Simulation summary

Task: estimate the transition-state theory on r2SCAN+rVV10 result for butanethiol adsorbed on clean distorted cubic-phase TaN(100) (1.54 nm² supercell) (remark: not checked against measurements; a structure isn't fully relaxed; the ideal slab's distortion is peculiar to this cell).
Answer: molecular desorption activation energy from the local Arrhenius slope at 250 °C 1.29 eV, log10 of the frequency factor for molecular desorption in s⁻¹ at 250 °C 17.8, log10 of the molecular desorption rate constant in s⁻¹ at 150 °C 2.5, log10 of the molecular desorption rate constant in s⁻¹ at 250 °C 5.4, log10 of the molecular desorption rate constant in s⁻¹ at 350 °C 7.4 and log10 of the molecular desorption rate constant in s⁻¹ at 450 °C 8.8

Task: estimate the rev-vdW-DF2//r2SCAN+rVV10 result for the reaction Ru(chd)(CO)2* + H2 → RuH(CO)2(chd·H)* (and then RuC8H10O2 leaves to the gas) on non-crystalline HfO2 (OH coverage 6.7 nm⁻²) carrying the Ru(chd)(CO)2* fragment of Ru(chd)(CO)3 → Ru(chd)(CO)2* + CO (1.19 nm² supercell) (remark: not checked against measurements; one patch of a glass that a learned potential made).
Answer: energy change of reaction from isolated reactants to adsorbed products -0.26 eV, E(separated products) − E(separated reactants) 0.62 eV and energy required to desorb the gaseous product 0.88 eV

Task: estimate the transition-state theory on optB88-vdW//r2SCAN+rVV10 result for tricarbonyl(trimethylenemethane)ruthenium adsorbed on a full inhibitor layer of phenol (bound by phenol → C6H5O* + H*; 1.7 per nm²), less one molecule per cell, on amorphous Si3N4 with 4.3 NH2 and 4.3 NH per nm² (1.16 nm² cell, gas at 10 Pa) (remark: not checked against measurements; one patch of a glass that a learned potential made; the slab has a lower form; with estimated vibrations).
Answer: log10 of the equilibrium site occupancy (fraction of sites) by the intact molecule at 250 °C, neglecting reactions -5.5

Task: estimate the transition-state theory on r2SCAN+rVV10 result for the reaction O-H* + HfCl4 → O-HfCl3* + HCl at a full inhibitor layer of (dimethylamino)trimethylsilane (bound by SiMe3(NMe2) + H* → SiC3H9* + C2H7N; 2.8 per nm²) on hydroxylated wurtzite ZnO(0001) (5.6 bridging OH/nm²) (A = 1.44 nm², P = 10 Pa) (remark: not checked against measurements; a surface atom is drawn up, over an unknown barrier; from a constrained structure, not a true saddle; other bonds change too; the polar slab has an unscreened field; the top may be a constrained point on the way into the layer; with estimated vibrations).
Answer: log10(net TOF / s⁻¹) at 150 °C, without competing reactions -4.2, log10(net TOF / s⁻¹) at 250 °C, without competing reactions -3.5 and log10(net TOF / s⁻¹) at 350 °C, without competing reactions -3.0

Task: estimate the transition-state theory on optB88-vdW//r2SCAN+rVV10 result for bis(ethylcyclopentadienyl)ruthenium adsorbed on a full inhibitor layer of (dimethylamino)dimethyl(octyl)silane (bound by SiMe2(nOct)(NMe2) → SiC12H28N* + ½ H2; 1.1 per nm²) on bare TiN(100) (1.78 nm² cell, gas at 10 Pa) (remark: not checked against measurements; its electronic state is in doubt; with estimated vibrations).
Answer: log10 of the equilibrium site occupancy (fraction of sites) by the intact molecule at 250 °C, neglecting reactions -7.3

Task: estimate the transition-state theory on optB88-vdW//r2SCAN+rVV10 result for the reaction Mo(NtBu)2(NMe2)* + H2 → MoH(NtBu)2* + HNMe2 on amorphous MoO3 with 4.1 OH per nm² (a model of molybdenum's native oxide), carrying the product of O-H* + Mo(NtBu)2(NMe2)2 → O-Mo(NtBu)2(NMe2)* + HNMe2 (A = 1.46 nm², P = 10 Pa) (remark: not checked against measurements; from a constrained structure, not a true saddle; one patch of a glass that a learned potential made; with estimated vibrations).
Answer: Ea(from adsorbed state, 250 °C) in the Arrhenius rate law 1.09 eV, log10 of the rate constant from the adsorbed state in s⁻¹ at 250 °C 1.5 and log10 of the reactive sticking probability at 250 °C -11.0

Task: estimate the r2SCAN+rVV10 result for the reaction [C4H10O3P]* + Ru(tmm)(CO)3 → [C4H10O3P]Ru(tmm)(CO)2* + CO (Ru(tmm)(CO)3 = tricarbonyl(trimethylenemethane)ruthenium) at a full inhibitor layer of butylphosphonic acid (bound by BuPO3H2 + OH* → PC4H10O3* + H2O; 4.7 per nm²) on amorphous Ta2O5 surface with an OH density of 4.7 nm⁻² (1.27 nm² supercell) (remark: not checked against measurements; one patch of a glass that a learned potential made; the slab has a lower form).
Answer: energy change of reaction from isolated reactants to adsorbed products 2.21 eV

Q: What does rev-vdW-DF2//r2SCAN+rVV10 give for H2 adsorbed on a full inhibitor layer of pyridine (bound by pyridine → C5H4N* + ½ H2; 4.6 per nm²) on bare Mo(110) (1.54 nm² cell) (remark: r2SCAN+rVV10 missed its lab check on layers' densities and losses)?
A: The adsorption energy for molecular (undissociated) adsorption, negative if favourable is -0.06 eV.

Task: estimate the transition-state theory on optB88-vdW//r2SCAN+rVV10 result for (cyclopentadienyl)tris(dimethylamido)hafnium adsorbed on a full inhibitor layer of octylphosphonic acid (bound by OctPO3H2 → PC8H18O3* + ½ H2; 5.4 per nm²) on clean (111) facet of Cu (1.48 nm² supercell) (remark: not checked against measurements; with estimated vibrations).
Answer: log10 of the molecular desorption rate constant in s⁻¹ at 150 °C 11.2 and log10 of the molecular desorption rate constant in s⁻¹ at 250 °C 12.7

Q: What does r2SCAN+rVV10 give for the reaction C2H5O* + H2 → EtOH + H* at a full inhibitor layer of ethanol (bound by EtOH + OH* → C2H5O* + H2O; 4.5 per nm²) on hydroxylated monoclinic ZrO2(-111) with 4.5 bridging OH nm⁻² (1.33 nm² supercell) (remark: this method missed its lab check on layers' densities and losses)?
A: The reaction barrier from the adsorbed state is 1.33 eV, the transition-state energy referenced to the reactants at infinite separation is 1.21 eV, the energy change of reaction from isolated reactants to adsorbed products is 0.88 eV, the E(separated products) − E(separated reactants) is 2.04 eV and the energy required to desorb the gaseous product is 1.17 eV.

Task: estimate the transition-state theory on HSE06-D3(BJ)//r2SCAN+rVV10 result for the reaction Ru(CO)3(tmm·H)* + H2 → RuH(CO)3* + tmm·H2 on Si(100)-(2×1), with one H on each dimer atom, carrying the product of Si-H* + Ru(tmm)(CO)3 → Si-Ru(CO)3(tmm·H)* (A = 1.18 nm², P = 10 Pa) (remark: not checked against measurements; the precursor's own reaction is doubtful).
Answer: log10(net TOF / s⁻¹) at 150 °C, without competing reactions -10.9, log10(net TOF / s⁻¹) at 250 °C, without competing reactions -8.2, log10(net TOF / s⁻¹) at 350 °C, without competing reactions -6.3 and log10(net TOF / s⁻¹) at 450 °C, without competing reactions -4.9

Q: What does transition-state theory on HSE06-D3(BJ)//r2SCAN+rVV10 give for the reaction O-[C3H9Si]* + Ir(MeCp)(chd) → O-Ir(chd)* + [C3H9Si]MeCp (Ir(MeCp)(chd) = (1,3-cyclohexadiene)(methylcyclopentadienyl)iridium) at a full inhibitor layer of (dimethylamino)trimethylsilane (bound by SiMe3(NMe2) + H* → SiC3H9* + C2H7N; 2.8 per nm²), less one molecule per cell, on amorphous SiO2 surface with an OH density of 4.1 nm⁻² (A = 1.45 nm², P = 10 Pa) (remark: not checked against measurements; from a constrained structure, not a true saddle; one patch of a glass that a learned potential made; the slab has a lower form; with estimated vibrations)?
A: The log10 of the rate constant from the adsorbed state in s⁻¹ at 250 °C is -22.0.

Task: estimate the transition-state theory on rev-vdW-DF2//r2SCAN+rVV10 result for the reaction [C4H9O3P]H* + HfCl4 → [C4H9O3P]HfCl3* + HCl at a full inhibitor layer of butylphosphonic acid (bound by BuPO3H2 + OH* → PC4H10O3* + H2O; 1.4 per nm²), less one molecule per cell, on amorphous WO3 with 4.1 OH per nm² (a model of tungsten's native oxide) (1.46 nm² cell, gas at 10 Pa) (remark: not checked against measurements; one patch of a glass that a learned potential made; with estimated vibrations).
Answer: log10(net TOF / s⁻¹) at 150 °C, without competing reactions 4.2, log10(net TOF / s⁻¹) at 250 °C, without competing reactions 4.1 and log10(net TOF / s⁻¹) at 350 °C, without competing reactions 4.0

Task: estimate the r2SCAN+rVV10 result for MoOF4 adsorbed on a full inhibitor layer of aniline (bound by aniline → C6H6N* + ½ H2; 2.7 per nm²), less one molecule per cell, on bare W(110) (1.48 nm² cell).
Answer: d(O_ads–W_surf), shortest 2.04 angstrom, d(Mo_ads–W_surf), shortest 2.64 angstrom, Mo height of the precursor above the pristine layer's top heavy atom -0.3 angstrom and Bader charge of the adsorbate -1.98 e

Q: What does rev-vdW-DF2//r2SCAN+rVV10 give for bis(ethylcyclopentadienyl)ruthenium adsorbed on a full inhibitor layer of 1,3-diisopropylimidazol-2-ylidene (bound by IiPr → C9H15N2* + ½ H2; 1.9 per nm²), less one molecule per cell, on clean (0001) facet of Ru (1.57 nm² supercell) (remark: not checked against measurements)?
A: The adsorption energy for molecular (undissociated) adsorption, negative if favourable is -0.45 eV.

Q: What does r2SCAN+rVV10 give for H2 adsorbed on Cu2O(100) with 5.6 bridging OH per nm² (a model of copper's native oxide), carrying the product of O-H* + Ru(EtCp)(dmpd) → O-Ru(EtCp)* + Hdmpd (1.43 nm² supercell) (remark: the precursor's own reaction is doubtful)?
A: The d(H_ads–O_surf), shortest is 2.53 angstrom and the Bader charge of the adsorbate is -0.01 e.